Simulation summary

RhSn2 (Fm-3m) by r2SCAN-L (remark: doubtful) -> density of states within about 0.4 eV of the Fermi level 0.440 states/eV per atom
InSbS4 (P2/m), -0.5% uniaxial strain along [010] by MACE-MPA-0+D3(BJ) (machine-learned potential) (remark: doubtful: it relaxed to a cell whose proportions differ from the given one's by over 8%; without LO-TO splitting) -> top optical phonon 306 cm⁻¹
ZrTe2 (R-3m, no. 166), P = 1.5 GPa by rVV10 -> volume 30.9 Å³ per atom
Ca2Pd2Ag (Immm) by GGA-PBEsol -> energy of formation -0.57 eV per atom